We ran optB88-vdW//rev-vdW-DF2 on the reaction Mo(Cp)* + H* → Mo* + CpH* on Mo(111) (remark: this method puts whole depositions too far uphill) and found that its reaction energy for separately adsorbed reactants and products is 1.16 eV.

We ran rev-vdW-DF2 on cyclo[CCHCHCHCHCH]* → cyclo[CCCHCHCHCH]* + H* on Ru(10-11) (remark: not checked against measurements) and found that its reaction energy for separately adsorbed reactants and products is -0.23 eV.